tetragonal Cu2MgGeSe4 (I-4), point defect H_i; r2SCAN+rVV10, against HSE06's band edges; position of the defect's donor level below E_CBM 0.43 eV; E_A − E_V 0.87 eV; min(E_T − E_V, E_C − E_T) for the deepest defect level 0.43 eV; formation energy of interstitial H⁺ with the Fermi level at the valence band maximum 1.03 eV
A15 Ta3Sn; r2SCAN+rVV10; shear modulus μ 42 GPa; Young's modulus (Y) 118 GPa